Computed values

Task: estimate the DFT-r2SCAN result for the rock-salt scandium arsenide(001) surface (16.2 Å thin film) (remark: doubtful).
Answer: E_vac − EF 4.35 eV

Task: estimate the DFT-HSE06 result for the Cu4RhZn5(101) surface (P4/mmm, no. 123) (8.7 Å thin film).
Answer: N(E) within ~0.2 eV of EF 0.296 states/eV per atom

Q: What does DFT-PBEsol give for Mn substituting for Ni in Zr2NiAl8 (P4/mmm) (1 in 4)?
A: The N(E) within ~0.4 eV of EF is 0.390 states/eV per atom.

Q: What does r2SCAN+D4 give for Cl_S (site 5 of 6) in ordered ZnS0.75Te0.25 (Cm, no. 8) (1-in-12 replacement)?
A: The calculated largest energy gap near the Fermi level is 1.357 eV and the calculated E_LUMO − E_HOMO is 0.000 eV.

Q: What does r2SCAN+SOC give for P_Se (site 2 of 2) in SbSe4Y5 (C2/m, no. 12) (1-in-20 replacement) (remark: doubtful: it includes the strain energy of another functional's geometry)?
A: The substitution energy E_sub is -0.35 eV.

Task: estimate the BEEF-vdW result for Pt substituting for Co (site 1 of 3) in Sc6IrCo5 (C2/m) (1 in 15) (remark: doubtful).
Answer: net spin magnetic moment per cell 3.236 Bohr magnetons

Task: estimate the r2SCAN+SOC result for the (11-20) surface of LaTaSi3 (P63/mmc) (12.4 Å film) (remark: doubtful: it includes the strain energy of another functional's geometry).
Answer: E_surf 1.69 J/m²

Q: What does DFT-HSE06 give for Si_Cd in orthorhombic cadmium stannate (1-in-8 replacement) (remark: doubtful: it includes the strain energy of another functional's geometry)?
A: The substitution energy E_sub is 0.07 eV.

Task: estimate the PET-OMat-S (machine-learned potential) result for AuSrZn (Pnma, no. 62).
Answer: GH 16.66 GPa, Hill-averaged Young's modulus 44.54 GPa, max. Γ phonon freq. (computed cell) 143.6 cm⁻¹, Poisson's ratio from the Hill-averaged bulk and shear moduli 0.336, speed of sound (longitudinal, polycrystalline) 2.916 km/s and polycrystalline transverse sound velocity 1.448 km/s

Q: What does r2SCAN+rVV10 give for In_Si in ordered MgGe0.5Si0.5N2 (Pmn21, no. 31) (1-in-4 replacement)?
A: The net spin magnetic moment per cell is 1 Bohr magnetons and the maximum local spin moment is 0.192 Bohr magnetons.

Q: What does HSE06+D3(BJ) give for Hg_Ga (site 3 of 5) in ordered In0.375Ga0.625Te0.125Se0.875 (P3m1, no. 156) (1-in-15 replacement) (remark: doubtful: it includes the strain energy of another functional's geometry)?
A: The substitution energy E_sub is 1.03 eV.

Q: What does DFT-HSE06 give for the (001) surface of YFeF6 (Fm-3m) (8.2 Å film)?
A: The CBM depth below vacuum is 5.14 eV.

Q: What does DFT-HSE06 give for Hf2AlN (R-3m)?
A: The N(E) within ~0.4 eV of EF is 0.281 states/eV per atom.

Q: What does r2SCAN+SOC give for the AsLaNZn(11-20) surface (P63mc, no. 186) (10.0 Å thin film)?
A: The E_vac − EF is 4.16 eV.

Task: estimate the DFT-PBEsol result for BaMgO8Se2 (R-3, no. 148).
Answer: bulk modulus 50 GPa

Q: What does DFT-r2SCAN give for neutral V_Pd (next to 1 Co and 11 Pd) in CoPd8 (I4/mmm, no. 139) (27-atom cell, Pd-rich growth conditions)?
A: The E_f is 1.52 eV.

Task: estimate the SG4 result for Pt substituting for Ru in Zr2RuZn (P4/mmm) (1 in 8).
Answer: N(E) within ~0.4 eV of EF 0.635 states/eV per atom

Task: estimate the sX-LDA result for the (11-20) surface plane of ZnSiO3 (zinc metasilicate) (R3m, no. 160) (11.0 Å thin film).
Answer: VBM depth below vacuum 8.42 eV

Task: estimate the DFT-r2SCAN result for Cl5NiRb2 (I4mm, no. 107).
Answer: cell parameter a 7.099 angstrom and c-axis lattice parameter 9.377 angstrom

Q: What does MACE-MPA-0 (machine-learned potential) give for neutral V_Gd in BaGdO3 (R-3c, no. 167) (relative to the pure elements, supercell of 30 atoms)?
A: The E_f is 12.87 eV.

Task: estimate the DFT-r2SCAN result for neutral V_O (next to 2 Fe and 2 Ni) in inverse spinel nickel ferrite (Imma, no. 74) (periodic cell with 28 atoms).
Answer: average outward movement of the atoms coordinating the defect site 0.133 angstrom and max. displacement of host atoms 0.394 angstrom

Q: What does DFT-r2SCAN give for a (100)-cut slab of Hf2Mg3N6Ti (~13 Å thick, indexed on the ordered crystal's axes, outermost Mg replaced by Ca)?
A: The VBM depth below vacuum is 2.86 eV.

Q: What does DFT-r2SCAN give for the ordered Cd0.2Zn0.8Te(010) surface (Cm, no. 8) (8.7 Å thin film)?
A: The CBM depth below vacuum is 3.27 eV.

Task: estimate the MS-PBEl result for Si_Al in Ag7Al (Fm-3m, no. 225) (1-in-4 replacement).
Answer: N(E) within ~0.4 eV of EF 0.248 states/eV per atom